Calculated properties

Rb3CuSe2 (No. 167); r2SCAN+rVV10; Cu quadrupolar coupling magnitude 50.8 MHz; highest pure quadrupole resonance frequency of copper 25.4 MHz; electric field gradient V_zz at Se 9.65 ×10²¹ V/m²; selenium electric field gradient (EFG) asymmetry parameter 0.00
Sr3HgPtO6 (No. 167); r²SCAN; O quadrupolar coupling magnitude 6.08 MHz; highest pure quadrupole resonance frequency of oxygen 1.67 MHz
Ti2TaCu (No. 123); r²SCAN; Ta quadrupolar coupling magnitude 719 MHz; highest pure quadrupole resonance frequency of tantalum 154 MHz; electric field gradient V_zz at Cu -3.01 ×10²¹ V/m²; copper electric field gradient (EFG) asymmetry parameter 0.00; Cu quadrupolar coupling magnitude 16.0 MHz; highest pure quadrupole resonance frequency of copper 8.02 MHz
KAu4In2 (I4/mcm); r²SCAN; In quadrupolar coupling magnitude 233 MHz; highest pure quadrupole resonance frequency of indium 37.5 MHz
HfMnRhPt (No. 119); r²SCAN; Mn quadrupolar coupling magnitude 12.1 MHz; highest pure quadrupole resonance frequency of manganese 3.63 MHz; electric field gradient V_zz at Rh -2.45 ×10²¹ V/m²; rhodium electric field gradient (EFG) asymmetry parameter 0.00
MgCoNi (No. 74); r²SCAN; Co quadrupolar coupling magnitude 51.1 MHz; highest pure quadrupole resonance frequency of cobalt 10.8 MHz; electric field gradient V_zz at Ni 3.79 ×10²¹ V/m²; nickel electric field gradient (EFG) asymmetry parameter 0.59; Ni quadrupolar coupling magnitude 14.9 MHz; highest pure quadrupole resonance frequency of nickel 7.84 MHz
HgNiCoF6 (No. 163); r2SCAN+U; Co quadrupolar coupling magnitude 103 MHz; highest pure quadrupole resonance frequency of cobalt 22.0 MHz; electric field gradient V_zz at F -8.28 ×10²¹ V/m²; fluorine electric field gradient (EFG) asymmetry parameter 0.55
Sc8As3Se4S (No. 166); r²SCAN; S quadrupolar coupling magnitude 0.670 MHz; highest pure quadrupole resonance frequency of sulfur 0.335 MHz
C12H8Cl2N2 (No. 14); r2SCAN+rVV10; Cl quadrupolar coupling magnitude 67.9 MHz; highest pure quadrupole resonance frequency of chlorine 34.0 MHz
LaCo4B4 (No. 86); r²SCAN; Co quadrupolar coupling magnitude 26.7 MHz; highest pure quadrupole resonance frequency of cobalt 5.43 MHz; electric field gradient V_zz at B 1.14 ×10²¹ V/m²; boron electric field gradient (EFG) asymmetry parameter 0.58; B quadrupolar coupling magnitude 1.11 MHz; highest pure quadrupole resonance frequency of boron 0.587 MHz
Nd2Ni2Al (Immm); r²SCAN; Al quadrupolar coupling magnitude 5.70 MHz; highest pure quadrupole resonance frequency of aluminum 1.59 MHz
Y5As4S (No. 87); r²SCAN; S quadrupolar coupling magnitude 0.182 MHz; highest pure quadrupole resonance frequency of sulfur 0.091 MHz
Hf3NiRh2InAl2 (No. 38); r²SCAN; Al quadrupolar coupling magnitude 3.42 MHz; highest pure quadrupole resonance frequency of aluminum 0.948 MHz
LaInAl3 (No. 74); r²SCAN; In quadrupolar coupling magnitude 198 MHz; highest pure quadrupole resonance frequency of indium 31.2 MHz
BaZnMnTe3 (No. 63); r2SCAN+rVV10; Zn quadrupolar coupling magnitude 5.62 MHz; highest pure quadrupole resonance frequency of zinc 1.53 MHz; electric field gradient V_zz at Mn 1.13 ×10²¹ V/m²; manganese electric field gradient (EFG) asymmetry parameter 0.04; Mn quadrupolar coupling magnitude 9.05 MHz; highest pure quadrupole resonance frequency of manganese 2.71 MHz
Nb4GaGeC2 (No. 187); r²SCAN; Ge quadrupolar coupling magnitude 68.1 MHz; highest pure quadrupole resonance frequency of germanium 11.4 MHz; electric field gradient V_zz at C -0.02 ×10²¹ V/m²